Within r²SCAN, Be3(PO4)2 (R3, no. 146) is found to have a volume of 9.5 Å³/atom.
K4Ga2O3(O2)2 (P-1, no. 2) was studied in HSE, where its calculated least direct gap equals 4.13 eV and its calculated band gap with spin-orbit coupling equals 4.12 eV.
Ag24In7Si (Pm-3m) was studied in r²SCAN, where its volume equals 18.2 Å³/atom.
Within HSE, cubic InN is found to have a calculated least direct gap of 0.50 eV and a calculated band gap with spin-orbit coupling of 0.50 eV. In experiments on InN (F-43m), the band gap is 0.61 eV (zincblende, direct).